DFT results

1. silicon (100)-(2×1) surface with one OH group and one hydrogen atom per dimer and the groups lined up on one side of the row, cell's unreacted Si-H bonds (3, held in place) around the step O-H* + HfCl4 → O-HfCl3* + HCl, slab model with a cell area of 1.2 nm²: PBEsol Born charges (remark: not checked against measurements; the product may have lower forms; rough, from few k-points) sum of the infrared intensities of their stretching vibrations after the step, for light polarized along the surface normal 21 km/mol